compound	symmetry	case	method	remark	result
GaPdW₄S₈	F-43m, no. 216	-	r²SCAN	doubtful: the average over energy may be far from the value at the Fermi level itself, and can even change the other way	DOS near E_F (about ±0.4 eV) 0.431 states/eV per atom
PbTl₂HgBr₄	C2/m, no. 12	-1.5% (100) biaxial strain	DD-PBE0	-	computed electronic band gap 2.60 eV
ZnAsP	P3m1, no. 156	-	MACE-MPA-0 (machine-learned potential)	-	elastic stiffness coefficient c44 3.54 GPa; Poisson's ratio (Voigt–Reuss–Hill average) 0.412; polycrystalline longitudinal elastic wave velocity v_l 3.551 km/s; aggregate shear-wave velocity V_S 1.371 km/s; θ_D from elastic constants 176.7 K
V₂Ca₃O₈	C2/m, no. 12	-0.75% [010] uniaxial strain	PBEsol	-	volume 12.8 Å³/atom
Pt₁₂Cr	Im-3, no. 204	-	PBEsol	not the ground state; doubtful	largest local magnetic moment (spin contribution) 1.240 μB
Pb₃GeS₂Se₂	Cmmm, no. 65	-	rSCAN	-	computed lowest direct bandgap 0.294 eV
Mn₂C	Pnnm, no. 58	-	PBEsol+DMFT	-	computed electronic band gap 0.00 eV
Ta₇Ti	P4/mmm, no. 123	+2% [001] uniaxial strain	LAK	-	DOS near E_F (about ±0.2 eV) 1.393 states/eV per atom